crystal & symmetry & system & functional & remark & result \\
\hline
monoclinic InSb₃Se₃Te₃ & #8 & - & PBE+D3(BJ) & - & formation energy from the elements -0.15 eV/atom \\
monoclinic Ge₄SSeTe₂ & #6 & - & rVV10 & doubtful & CBM effective mass 0.22 m_e \\
hcp gold & #194 & +1.8% shear strain between [1-100] and [0001] & EAM (force field) & - & E_strain 0.388 meV atom⁻¹; σ_shear 0.349 GPa \\
cubic silver oxide & - & - & DFT-LDA & - & elastic stiffness coefficient c11 104.4 GPa; elastic stiffness coefficient c12 103.4 GPa; elastic stiffness coefficient c44 -3.74 GPa \\